Calculations on CuNbO3 (space group P21/c) with DFT-r2SCAN yield an elastic constant (C44) of 41.8 GPa, an elastic constant (C55) of 60.8 GPa, an elastic constant (C66) of 78.3 GPa, an elastic constant (C15) of -5.1 GPa, an elastic constant (C25) of 28.7 GPa and an elastic constant (C35) of 22.5 GPa.
Calculations on B14Ho4Ni (space group P4/mnc) with DFT-r2SCAN yield an elastic constant (C11) of 467 GPa, an elastic constant (C12) of 87.5 GPa, an elastic constant (C13) of 59.2 GPa, an elastic constant (C33) of 402 GPa, an elastic constant (C44) of 146 GPa and an elastic constant (C66) of 163 GPa.
With DFT-r2SCAN, we obtain for TlNbO4 (space group P2/c) an elastic constant (C46) of -6.6 GPa.
With DFT-r2SCAN, we obtain for CuSc2Se4 (space group Fd-3m) an elastic constant (C11) of 93.6 GPa, an elastic constant (C12) of 56.3 GPa and an elastic constant (C44) of 25.8 GPa.
With DFT-r2SCAN, we obtain for Al6FeGa2 (space group P-62m) an elastic constant (C11) of 182 GPa, an elastic constant (C12) of 65.7 GPa, an elastic constant (C13) of 56.4 GPa, an elastic constant (C33) of 110 GPa and an elastic constant (C44) of 41.8 GPa.
Calculations on BaF6Sn (space group R-3m) with DFT-r2SCAN yield an elastic constant (C11) of 97.7 GPa, an elastic constant (C12) of 44.4 GPa, an elastic constant (C13) of 27.5 GPa, an elastic constant (C33) of 115 GPa, an elastic constant (C44) of 17.9 GPa and an elastic constant (C14) of -3.1 GPa.
Calculations on AlAu2Ni (space group P4mm) with DFT-r2SCAN yield an elastic constant (C11) of 176 GPa, an elastic constant (C12) of 153 GPa, an elastic constant (C13) of 151 GPa, an elastic constant (C33) of 182 GPa, an elastic constant (C44) of 61.7 GPa and an elastic constant (C66) of 62.0 GPa.
With DFT-r2SCAN, we obtain for Ga4Rh2Sc3 (space group C2/m) an elastic constant (C46) of -9.3 GPa.
Calculations on SrAgAl (space group P21/c) with DFT-r2SCAN yield an elastic constant (C44) of 21.5 GPa, an elastic constant (C55) of 24.0 GPa, an elastic constant (C66) of 19.3 GPa, an elastic constant (C15) of -3.8 GPa, an elastic constant (C25) of 3.2 GPa and an elastic constant (C35) of -5.9 GPa.
Calculations on C14H28N2O8 (space group P-1) with r2SCAN+rVV10 yield an elastic constant (C24) of -1.5 GPa, an elastic constant (C25) of -0.7 GPa, an elastic constant (C26) of 4.7 GPa, an elastic constant (C34) of -3.5 GPa, an elastic constant (C35) of -4.9 GPa and an elastic constant (C36) of 4.3 GPa.
With r2SCAN+rVV10, we obtain for C15H13NO (space group Cc) an elastic constant (C44) of 9.0 GPa, an elastic constant (C55) of 9.2 GPa, an elastic constant (C66) of 4.6 GPa, an elastic constant (C15) of -10.3 GPa, an elastic constant (C25) of 2.2 GPa and an elastic constant (C35) of -0.7 GPa.
Calculations on GeHf3Si2Ti3 (space group P-62m) with DFT-r2SCAN yield an elastic constant (C11) of 280 GPa, an elastic constant (C12) of 77.8 GPa, an elastic constant (C13) of 106 GPa, an elastic constant (C33) of 208 GPa and an elastic constant (C44) of 116 GPa.
Calculations on Ba6Bi2NO (space group Fm-3m) with r2SCAN+rVV10 yield an elastic constant (C11) of 77.5 GPa, an elastic constant (C12) of 24.7 GPa and an elastic constant (C44) of 25.2 GPa.
Calculations on Au3Pd2Sn2 (space group C2/m) with DFT-r2SCAN yield an elastic constant (C44) of 37.1 GPa, an elastic constant (C55) of 21.8 GPa, an elastic constant (C66) of 20.5 GPa, an elastic constant (C15) of 18.7 GPa, an elastic constant (C25) of 8.4 GPa and an elastic constant (C35) of 17.7 GPa.
With DFT-r2SCAN, we obtain for Pd2Si3Y2 (space group Cmcm) an elastic constant (C44) of 80.4 GPa, an elastic constant (C55) of 81.6 GPa and an elastic constant (C66) of 71.9 GPa.
Calculations on CoMnRhSb (space group F-43m) with DFT-r2SCAN yield an elastic constant (C11) of 235 GPa, an elastic constant (C12) of 142 GPa and an elastic constant (C44) of 93.5 GPa.
With DFT-r2SCAN, we obtain for TaVSi4 (space group P2) an elastic constant (C11) of 395 GPa, an elastic constant (C12) of 76.4 GPa, an elastic constant (C13) of 72.0 GPa, an elastic constant (C22) of 473 GPa, an elastic constant (C23) of 92.4 GPa and an elastic constant (C33) of 371 GPa.
Calculations on Ge2Hf3Mn3Si (space group P-62m) with DFT-r2SCAN yield an elastic constant (C11) of 240 GPa, an elastic constant (C12) of 68.4 GPa, an elastic constant (C13) of 94.4 GPa, an elastic constant (C33) of 227 GPa and an elastic constant (C44) of 112 GPa.
With DFT-r2SCAN, we obtain for AuZn5Zr4 (space group C2/m) an elastic constant (C11) of 162 GPa, an elastic constant (C12) of 104 GPa, an elastic constant (C13) of 74.6 GPa, an elastic constant (C22) of 193 GPa, an elastic constant (C23) of 70.1 GPa and an elastic constant (C33) of 206 GPa.
With r2SCAN+U, we obtain for Cs8Fe2O7 (space group P21/c) an elastic constant (C44) of 12.4 GPa, an elastic constant (C55) of 18.5 GPa, an elastic constant (C66) of 9.0 GPa, an elastic constant (C15) of 1.3 GPa, an elastic constant (C25) of 0.2 GPa and an elastic constant (C35) of 8.9 GPa.
With r2SCAN+rVV10, we obtain for Cl4Ta (space group C2/m) an elastic constant (C11) of 30.1 GPa, an elastic constant (C12) of 8.1 GPa, an elastic constant (C13) of 4.8 GPa, an elastic constant (C22) of 103 GPa, an elastic constant (C23) of 8.6 GPa and an elastic constant (C33) of 31.5 GPa.
With DFT-r2SCAN, we obtain for Au3In3Sr (space group Pmmn) an elastic constant (C44) of 17.0 GPa, an elastic constant (C55) of 18.6 GPa and an elastic constant (C66) of 36.4 GPa.
Calculations on BaGa2O4 (space group P63) with DFT-r2SCAN yield an elastic constant (C11) of 136 GPa, an elastic constant (C12) of 71.0 GPa, an elastic constant (C13) of 48.8 GPa, an elastic constant (C33) of 119 GPa and an elastic constant (C44) of 37.8 GPa.
Calculations on FeRu4Ti5 (space group P4/mmm) with DFT-r2SCAN yield an elastic constant (C11) of 422 GPa, an elastic constant (C12) of 107 GPa, an elastic constant (C13) of 106 GPa, an elastic constant (C33) of 421 GPa, an elastic constant (C44) of 86.3 GPa and an elastic constant (C66) of 89.0 GPa.